First-principles data

Formula	Symmetry	Case	Functional	Remark	Result	experiment
spinel magnesium orthogermanate	-	substitutional beryllium on the magnesium site, 1 of 8 replaced	HSE06 hybrid DFT	-	computed widest gap near the Fermi level 4.763 eV; computed gap between filled and empty levels 4.763 eV	Mg2GeO4 (spinel, Fd-3m): optical gap 5.1 eV (film, spectroscopic ellipsometry)
MgSbSe2I	C2/m	(010) surface, 8.1 Å film	HSE06 hybrid DFT	-	computed band gap 2.3 eV	-
Bi2BaF12	P-1, No. 2	-	HSE06+D3(BJ)	-	computed smallest direct gap 4.888 eV	-
B2 IrSc (110)	Pm-3m, No. 221	thickness t = 9.0 Å	DFT-LDA	doubtful: it includes the strain energy of another functional's geometry	surface energy 2.3 J/m²	-
Sn2Pt2S5Se3	P3m1	Al substituting for Pt (next to 6 S), 1 in 6	vdW-DF2	-	substitution energy -1.6 eV	-
SnGe3Si10	R3m, No. 160	substitutional phosphorus on the silicon site (site 7 of 10), 1 of 30 replaced	r2SCAN+SOC	-	density of states within about 0.4 eV of the Fermi level 0.135 states/eV per atom	-
cesium diiodobromide	Pnma, No. 62	neutral bromine vacancy, calculated in a cell of 32 atoms	RS-DDH	-	computed widest gap near the Fermi level 2.421 eV; computed gap between filled and empty levels 2.421 eV; net spin moment of the cell 1 μB; largest spin moment on one atom 0.400 μB	-
Al3PAs2	P63mc, No. 186	-	DFT (PBEsol)	-	volume 22 Å³ per atom	-
CeMo2CSi2	P4/mmm	neutral Ce vacancy, 24-atom cell, from the pure elements	HSE06 hybrid DFT	doubtful: it includes the strain energy of another functional's geometry	defect formation energy 5.2 eV	-
CsO3Br	R3m	S substituting for Br, 1 in 9	DFT (PBEsol)	-	net spin moment of the cell 1 μB; largest spin moment on one atom 0.137 μB	-
Sn2SrRb2S4	C2/m, No. 12	-	LAK	doubtful: it includes the strain energy of another functional's geometry	energy of formation -1.3 eV per atom	-
Pt2SnO6	C2/m, No. 12	free-standing 2D crystal, 2 ML	mTASK	-	computed smallest direct gap 2.820 eV	-
KRbGe2H6	Pm, No. 6	-	r2SCAN meta-GGA	-	mean electron mass 0.62 electron masses	-
AgPt3	I4/mmm, No. 139	substitutional cadmium on the silver site, 1 of 8 replaced	r2SCAN meta-GGA	-	density of states within about 0.4 eV of the Fermi level 1.016 states/eV per atom	-
AlFe2W (110)	P4/mmm, No. 123	thickness t = 8.1 Å	HSEsol	-	work function 5.0 eV	-
Ga4CoRu3La2	P-4m2, No. 115	neutral interstitial lanthanum, calculated in a cell of 30 atoms	r2SCAN meta-GGA	doubtful: two programs disagree under PBEsol	largest spin moment on one atom 1.629 μB	-
Rh4MgSr2Ge3	C222, No. 21	substitutional gallium on the germanium site (4-fold site), 1 of 9 replaced	r2SCAN meta-GGA	-	substitution energy 0.0 eV	-
Au4PdSc	C2/m, No. 12	-	PET-OMAD-S (machine-learned potential)	-	volume 17 Å³ per atom	-
AlFe2 (001)	I41/amd, No. 141	thickness t = 22.3 Å	r2SCAN meta-GGA	-	net moment 1.7 μB per atom	-
Mo2WTa2S10	-	free-standing 2D crystal	mBEEF	-	work function 6.2 eV	-
Rb2CrH5	P4/mmm	Cd substituting for Cr, 1 in 4	rev-vdW-DF2	not the ground state; doubtful: it includes the strain energy of another functional's geometry	substitution energy 1.1 eV	-
Ag2AuMg3 (110)	P4/mmm, No. 123	thickness t = 9.3 Å	r2SCAN meta-GGA	-	work function 4.1 eV	-
Mo2Se3Te	Pm, No. 6	substitutional indium on the molybdenum site (next to 2 Mo, 5 Se and 1 Te), 1 of 8 replaced	r2SCAN+D3(BJ)	-	lattice constant a 6.221 Å; lattice constant b 3.495 Å; lattice constant c 6.234 Å; mean distance from the doped site to its 8 nearest neighbours 2.980 Å; change in volume per atom 1.173 %	-
Zn4STe3 (100)	I-42m, No. 121	thickness t = 14.7 Å	SOGGA	-	ionization potential 4.7 eV	-